A hafnium-on-gallium substitution (site 2 of 2) in monoclinic gallium(III) sulfide (1 out of 12) was studied in r2SCAN, where its total magnetic moment per cell equals 1 Bohr magnetons and its largest on-site spin moment equals 0.285 Bohr magnetons.

Within PBEsol, La substituting for Nb in KNbO3 (space group Pm) (1 in 6) is found to have a total magnetic moment per cell of 2 Bohr magnetons and a largest on-site spin moment of 0.286 Bohr magnetons.

Within PBEsol, As substituting for Se (next to 4 Cd) in Cd3Hg3S4Se2 (space group P3m1) (1 in 6) (remark: doubtful: the moment doesn't fit the electron count, so bands are partly filled on this k-mesh) is found to have a total magnetic moment per cell of 0.691 Bohr magnetons and a largest on-site spin moment of 0.101 Bohr magnetons.

A neutral vacant tin site in CaSnN₂ (space group R3̄m, No. 166) (calculated in a cell of 28 atoms) was studied in PBEsol+SOC, where its total magnetic moment per cell equals 4 Bohr magnetons, its largest on-site spin moment equals 0.377 Bohr magnetons and its magnitude of the largest atomic orbital magnetic moment equals 0.000 Bohr magnetons.

A manganese-on-titanium substitution in ilmenite-type nickel titanate (dopant: Mn, 25%) was studied in vdW-DF-cx (remark: not the ground state), where its total magnetic moment per cell equals 11 Bohr magnetons and its largest on-site spin moment equals 2.756 Bohr magnetons.

Within MGGAC, a carbon-on-nitrogen substitution (site 2 of 3) in ordered Ga₀.₄Al₀.₆N (space group C2/m, No. 12) (1 out of 20) is found to have a total magnetic moment per cell of 0.998 Bohr magnetons and a largest on-site spin moment of 0.198 Bohr magnetons.

Within PBEsol, a molybdenum-on-copper substitution in CuO (cupric oxide) (space group P4₂/mmc, No. 131) (1 out of 16) (remark: doubtful: the cells may be in different spin or electronic states, so their differences needn't come from the stated change) is found to have a total magnetic moment per cell of 0.231 Bohr magnetons.

Within AM05, a silicon-on-nitrogen substitution (6-fold site) in wurtsalt ZnZrN₂ (space group P3m1, No. 156) (1 out of 18) is found to have a total magnetic moment per cell of 0.998 Bohr magnetons and a largest on-site spin moment of 0.190 Bohr magnetons.

Within PBEsol, a neutral vacant nickel site in double perovskite Sc₂MnNiO₆ (calculated in a cell of 40 atoms) (remark: not the ground state) is found to have a total magnetic moment per cell of 16 Bohr magnetons and a largest on-site spin moment of 2.587 Bohr magnetons.

A lutetium-on-scandium substitution in ScCu₂O₄ (space group C2/c, No. 15) (1 out of 4) was studied in r2SCAN, where its total magnetic moment per cell equals 3.998 Bohr magnetons.

A neutral vacant bismuth site in BaCaBiBr (space group R3̄m, No. 166) (calculated in a cell of 32 atoms) was studied in r2SCAN+D4, where its total magnetic moment per cell equals 1 Bohr magnetons and its largest on-site spin moment equals 0.053 Bohr magnetons.

Within HSE12s, a neutral tin-on-sulfur antisite defect (site 1 of 5) in Mo₃SnS₅Se₃ (space group P3m1, No. 156) (calculated in a cell of 36 atoms) (remark: doubtful) is found to have a total magnetic moment per cell of 0.222 Bohr magnetons and a largest on-site spin moment of 0.092 Bohr magnetons.

Within LDA, Hf substituting for In (site 2 of 2) in In2Al2BAs5 (space group R3m) (1 in 8) (remark: doubtful) is found to have a total magnetic moment per cell of 0.005 Bohr magnetons and a largest on-site spin moment of 0.002 Bohr magnetons.

Co substituting for V in Ca3V2O8 (space group C2/m) (1 in 8) was studied in r2SCAN, where its total magnetic moment per cell equals 4 Bohr magnetons and its largest on-site spin moment equals 2.354 Bohr magnetons.

A neutral Zr vacancy in ZrVO4 (space group P2/c) (24-atom cell) was studied in vdW-DF-cx, where its total magnetic moment per cell equals 0.000 Bohr magnetons and its largest on-site spin moment equals 0.000 Bohr magnetons.

A neutral vacant tin site in Al₂SnO₅ (space group Cmcm, No. 63) (calculated in a cell of 48 atoms) was studied in r2SCAN+rVV10, where its total magnetic moment per cell equals 4 Bohr magnetons and its largest on-site spin moment equals 0.815 Bohr magnetons.

A neutral titanium-on-manganese antisite defect in TiMnO₄ (space group Cccm, No. 66) (calculated in a cell of 36 atoms) was studied in MS1, where its total magnetic moment per cell equals 15 Bohr magnetons and its largest on-site spin moment equals 2.695 Bohr magnetons.

Within r2SCAN, Ti substituting for Mn in Sr2Mn2O5 (space group Pbam) (1 in 8) (remark: not the ground state) is found to have a total magnetic moment per cell of 29 Bohr magnetons and a largest on-site spin moment of 3.652 Bohr magnetons.

Within AM05+U, a gold-on-zinc substitution in InGaZnO₄ (IGZO) (space group R3m, No. 160) (1 out of 4) is found to have a total magnetic moment per cell of 0.967 Bohr magnetons and a largest on-site spin moment of 0.448 Bohr magnetons.

Within r2SCAN+D3(BJ)-ATM, a neutral vacant aluminum site (site 1 of 2) in ordered Sc₀.₂Al₀.₈N (space group I4̄m2, No. 119) (calculated in a cell of 50 atoms) is found to have a total magnetic moment per cell of 3 Bohr magnetons and a largest on-site spin moment of 0.630 Bohr magnetons.

Within r2SCANh, a calcium-on-barium substitution (site 2 of 2) in Ba₃ZrFe₂O₉ (space group P3̄m1, No. 164) (1 out of 9) is found to have a total magnetic moment per cell of 24 Bohr magnetons.

Within PBEsol, a neutral Mg vacancy in CsRbMg2Sb2 (space group P4mm) (24-atom cell) (remark: doubtful: the moment doesn't fit the electron count, so bands are partly filled on this k-mesh) is found to have a total magnetic moment per cell of 1.489 Bohr magnetons and a largest on-site spin moment of 0.187 Bohr magnetons.

Within PBEsol, a neutral O vacancy (next to 1 W) in WO3 (space group P63/mcm) (24-atom cell) (remark: doubtful) is found to have a total magnetic moment per cell of 0.301 Bohr magnetons and a largest on-site spin moment of 0.040 Bohr magnetons.

Within r2SCAN, an arsenic-on-sulfur substitution (site 3 of 4) in BaAl₄S₇ (space group Pmn2₁, No. 31) (1 out of 14) is found to have a total magnetic moment per cell of 1 Bohr magnetons and a largest on-site spin moment of 0.388 Bohr magnetons.

A tantalum-on-zirconium substitution (site 4 of 4) in Sr₄Zr₄O₁₁ (space group P1, No. 1) (1 out of 8) was studied in BLYP (remark: doubtful), where its total magnetic moment per cell equals 0.315 Bohr magnetons and its largest on-site spin moment equals 0.081 Bohr magnetons.

A vanadium-on-titanium substitution (site 2 of 2) in AgCrTiS₄ (space group P2, No. 3) (1 out of 4) was studied in r2SCAN+rVV10, where its total magnetic moment per cell equals 13 Bohr magnetons and its largest on-site spin moment equals 2.819 Bohr magnetons.

A rhodium-on-molybdenum substitution in wolframite-type nickel molybdate (space group P2/c, No. 13) (1 out of 8) was studied in r2SCAN (remark: not the ground state), where its total magnetic moment per cell equals 15 Bohr magnetons and its largest on-site spin moment equals 1.636 Bohr magnetons.

Within r2SCAN, a selenium-on-gallium substitution in wurtzite gallium phosphide (dopant: Se, 4.17%) is found to have a total magnetic moment per cell of 1 Bohr magnetons and a largest on-site spin moment of 0.201 Bohr magnetons.

A ruthenium-on-beryllium substitution in β-beryllium oxide (1 out of 16) was studied in PBEsol (remark: doubtful: the cell isn't fully relaxed), where its total magnetic moment per cell equals 2 Bohr magnetons and its largest on-site spin moment equals 1.425 Bohr magnetons.

Within PBEsol, a nitrogen-on-oxygen substitution (site 3 of 5) in ZnMoO₄ (zinc molybdate) (space group C2/m, No. 12) (1 out of 16) is found to have a total magnetic moment per cell of 1 Bohr magnetons and a largest on-site spin moment of 0.623 Bohr magnetons.

A titanium-on-antimony substitution (site 1 of 2) in GeSb₂Te₄ (GST124) (space group R3m, No. 160) (1 out of 8) was studied in LDA (VWN), where its total magnetic moment per cell equals 1 Bohr magnetons and its largest on-site spin moment equals 0.790 Bohr magnetons.

A rubidium-on-strontium substitution (6-fold site) in Sr₃SiO₅ (tristrontium silicate) (space group P4/ncc, No. 130) (1 out of 12) was studied in r2SCAN+D4 (remark: doubtful: the moment doesn't fit the electron count, so bands are partly filled on this k-mesh), where its total magnetic moment per cell equals 0.586 Bohr magnetons and its largest on-site spin moment equals 0.370 Bohr magnetons.